First-principles data

| crystal | system | method | remark | result |
|---|---|---|---|---|
| reaction EtCpH* → (EtCp)* + H* on Al/Ir-terminated IrAl(110) | EtCpH: 1-ethylcyclopentadiene | harmonic transition-state theory on r2SCAN+rVV10//rev-vdW-DF2 | the same calculation in rev-vdW-DF2 missed its lab check on barriers | log₁₀ of the forward rate constant kf (s⁻¹) at 200 °C 3.6; log₁₀ of the forward rate constant kf (s⁻¹) at 300 °C 5.3; log₁₀ of the forward rate constant kf (s⁻¹) at 400 °C 6.5; common logarithm of the rate constant of the back reaction in s⁻¹ per site, at 300 °C and unit coverages 3.5; log10 of the probability of reaction per surface impingement from the gas at 300 °C 0.0 |
| amorphous InGaZnO4 with a low mass density of 5.24 g cm⁻³ | Ga atom (bonded to 4 O; 3.98 Å from the defect) at an O vacancy (charge +2; the missing O was bonded to 1 In, 1 Ga and 1 Zn; nearest metals In at 2.5 Å, Zn at 2.7 Å, Ga at 2.8 Å, Zn at 3.0 Å and In at 3.1 Å) | DFT-r2SCAN | such values missed their lab check; a learned potential made the glass | gallium-71 quadrupolar coupling C_Q -17.6 MHz; EFG asymmetry parameter η 0.78 |
| aqueous cleavage of the Si-N bond of SiCl(OH)2-NHSiH3 (a cluster model of nitride with leftover Cl) by H3PO4 | 3 additional explicit water molecules, 1 M etchant, associative mechanism | PBE0-D3(BJ)/SMD//B3LYP-D4 | this method missed its lab check; ωB97M-V's Si-N barriers are far below those from measured etch rates | activation free energy at 25 °C (largest rise from the reactants or any earlier minimum) 40.8 kJ/mol; log10(k_Eyring/s⁻¹) per bond at 25 °C with 1 mol/L etchant 5.6 |
| interstitially incorporated Bi in amorphous SiO2 | charge state -1, EF at midgap, averaged over the lowest-energy site of each cell | PBEsol on r2SCAN geometries | not checked against measurements; a learned potential made the glass | solution energy with respect to elemental bulk Bi 4.74 eV; solution energy relative to an isolated Bi atom 1.84 eV |
| CH2CH* + O* → C2H2* + OH* on Mo(111) | - | optB88-vdW//rev-vdW-DF2 | not checked against measurements | reaction energy at infinite separation of the adsorbed species -0.05 eV |
| clean (0001) surface of ruthenium | reaction Ru(EtCp)(dmpd) → C14H19Ru* + H* (by C-H scission; Ru(EtCp)(dmpd) = (2,4-dimethylpentadienyl)(ethylcyclopentadienyl)ruthenium) at a full inhibitor layer of (dimethylamino)trimethylsilane (bound by SiMe3(NMe2) → SiC5H14N* + ½ H2; 1.9 per nm²), less one molecule per cell,, 1.57 nm² surface unit cell, gas-phase pressure of 10 Pa | transition-state theory on rev-vdW-DF2//r2SCAN+rVV10 | not checked against measurements; an unconfirmed saddle; with estimated vibrations | base-10 logarithm of the per-site net rate in s⁻¹ at 150 °C, assuming no competing reactions 4.2; base-10 logarithm of the per-site net rate in s⁻¹ at 250 °C, assuming no competing reactions 4.1; base-10 logarithm of the per-site net rate in s⁻¹ at 350 °C, assuming no competing reactions 4.1 |
| Ta(NMe2)5 adsorbed on Si(100)-(2×1), with one F on each dimer atom | coverage 0.85 per nm², reacted: split into TaC8H24N4F (with F from the surface, unbound) and C2H6N (on Si), 1 Ta-N bond opened | rev-vdW-DF2//r2SCAN+rVV10 | not checked against measurements; other products may be lower | reaction energy for chemisorption from the gas, with reaction at the surface (negative = exothermic) -1.43 eV |
| Ce-substituted ZrO2 with the tetragonal P42/nmc structure and an Ce cation fraction of 12.5% | +2% biaxial strain relative to the polar phase's (111) plane, lowest-energy orientation for this phase, one Zr28Ce4O64 SQS cell | DFT-PBEsol | the same calculation in r2SCAN+rVV10 missed its lab check; the tetragonal cell is distorted, and is tetragonal only on average | direction-averaged clamped-strain static permittivity 69.3; static εzz at fixed strain, z along the film normal and the fourfold axis at about 55° to z 31.6; lowest eigenvalue of the clamped static dielectric tensor 22.1; intermediate principal static κ at fixed strain 37.0; highest principal static relative permittivity at constant strain 148.9 |
| bare NiSi(010), in the setting Pnma, whose b is the shortest axis | surface Ni atom (bonded to H and 4 Si, and to Ge of the adsorbate; 0.1 Å above the adsorbate-free surface's top heavy atom) beside reacted GeH4 (split into GeH3 (on Ni and Si) and H (on Si)), coverage 0.89 per nm² | r2SCAN+rVV10 | the thin slab distorts; the surface is metastable, as it has a lower form; other products may be lower | length of the Ni–H bond 1.67 Å; min. Ni-Si bond distance 2.24 Å; longest Ni–Si bond 2.41 Å; surface–adsorbate Ni–Ge bond length 2.60 Å |
| hydroxylated α-Al2O3 substrate, (0001) face, bridging OH site density 15.3 nm⁻² | reaction O-MoCl4* + H2O → O-MoCl3(OH)* + HCl (co-reactant's ligand exchange; following O-H* + MoCl5 → O-MoCl4* + HCl; the grafted Mo is bonded to one O of the surface), periodic surface cell, 1.37 nm² | transition-state theory on RPBE//r2SCAN+rVV10 | r2SCAN+rVV10 missed its lab check on barriers; the products lie above the transition state | log10 of the rate coefficient in s⁻¹ for crossing the barrier out of the adsorbed state at 300 °C 6.9; log10 of the rate coefficient in s⁻¹ for crossing the barrier out of the adsorbed state at 400 °C 7.7 |
| (101)-oriented α-cristobalite SiO2 with a single-silanol surface concentration of 4.9 × 10¹⁴ cm⁻² | surface O atom (bonded to H and Si, and to Hf of the adsorbate; 0.2 Å above the adsorbate-free surface's top heavy atom) beside intact adsorbed HfCl4, at a coverage of 0.61/nm² | HSE06 ΔSCF on r2SCAN+rVV10 geometries | its lab check passed, but had no case like this | O 1s XPS binding energy referred to the vacuum level of the surface before adsorption and calibrated to a single measured peak 539.98 eV; O 1s CLS relative to the substrate component 2.02 eV |
| gaseous IO2 | name: iodine dioxide | binary-encounter-Bethe (BEB) theory on Hartree-Fock orbitals with an ωB97M-V threshold | not checked against measurements; its ionization threshold is unsure | peak electron-impact TICS 6.59 Å²; electron energy at the peak of the ionisation cross section 86 eV |